DFT results

Formula	Space group	Case	Method	Result
ZrV2N	P4/nmm, no. 129	-	DFT (PBEsol)	electronic DOS in a window of about ±0.2 eV centered on the Fermi energy 0.807 states/eV per atom
RuCo2NiAl2	P3m1, no. 156	external pressure of 5 GPa	DFT-LDA	electronic DOS in a window of about ±0.2 eV centered on the Fermi energy 1.050 states/eV per atom; spin polarisation near the Fermi level 7.56 %; maximum site-projected spin moment 0.271 μB
ScZr5	Cm, no. 8	-	hybrid DFT (HSE06)	electronic DOS in a window of about ±0.2 eV centered on the Fermi energy 0.520 states/eV per atom
Sc5Co4Ga	P4/mmm	+0.8% uniaxial strain along [100]	DFT (PBEsol)	electronic DOS in a window of about ±0.2 eV centered on the Fermi energy 0.512 states/eV per atom; spin polarisation near the Fermi level 14.05 %; maximum site-projected spin moment 0.387 μB; energy relative to the unstrained structure 0.310 meV per atom; uniaxial normal stress (compression negative) 1.037 GPa
TaPtS2Se2	P2/m, no. 10	-	HSE06+D3(BJ)	electronic DOS in a window of about ±0.2 eV centered on the Fermi energy 0.322 states/eV per atom
VCoGe2	P4/nmm, no. 129	(001) plane strained biaxially by +1%	DFT (r2SCAN)	electronic DOS in a window of about ±0.2 eV centered on the Fermi energy 0.708 states/eV per atom; energy relative to the unstrained structure 2.742 meV per atom; mean in-plane stress (negative in compression) 3.128 GPa
InAlPBi	P3m1, no. 156	-	hybrid DFT (HSE06)	electronic DOS in a window of about ±0.2 eV centered on the Fermi energy 0.096 states/eV per atom
V6WSi	Pm-3, no. 200	-	hybrid DFT (HSE06)	electronic DOS in a window of about ±0.2 eV centered on the Fermi energy 0.478 states/eV per atom; G_H 87.38 GPa; aggregate Young's modulus Y (VRH) 231.5 GPa; elastic stiffness constant C11 333.0 GPa; elastic stiffness constant C12 163.9 GPa; elastic stiffness constant C44 89.31 GPa
CuAuIn3	P2/m, no. 10	lattice fixed to that of PdAuIn3	DFT (PBEsol)	electronic DOS in a window of about ±0.2 eV centered on the Fermi energy 0.418 states/eV per atom
MgCd3Se3Te	Pmm2, no. 25	-	hybrid DFT (HSE06)	electronic DOS in a window of about ±0.2 eV centered on the Fermi energy 0.035 states/eV per atom
Fe3Ni4Si	I4/mmm	-	DFT (PBEsol)	electronic DOS in a window of about ±0.2 eV centered on the Fermi energy 0.791 states/eV per atom; spin polarisation near the Fermi level -32.89 %; G_H 89.97 GPa; aggregate Young's modulus Y (VRH) 236.0 GPa; elastic stiffness constant C11 261.6 GPa; elastic stiffness constant C12 183.6 GPa
Sr2In6Si	P-3m1, no. 164	-	DFT-LDA	electronic DOS in a window of about ±0.2 eV centered on the Fermi energy 0.474 states/eV per atom